DFT results

Crystal; Case; Theory; Remark; Reaction energy (each species adsorbed separately) [eV]
reaction Cu(dmap)* → Cu(CH3N(CH3)CH2C(CH3)O)* + H* on Al/Cu-terminated η2-CuAl(001) (axes b < c < a); dmap: 1-dimethylamino-2-propoxide; r²SCAN+rVV10//rev-vdW-DF2; this method puts whole depositions too far uphill; 0.60